Formula  System  Theory  Remark  Occupied KS defect level relative to the CBM, charge state 0 [eV]
oxygen vacancy in amorphous In–Sn–Zn–O (In:Sn:Zn = 1:1:1)  site mean  HSE06 (relaxed in HSE06)  a learned potential made the glass; probably too shallow; leaves out levels buried in the valence band, so may be too shallow; some of its traps are shallow in r2SCAN, and may ionise in a larger cell  -0.98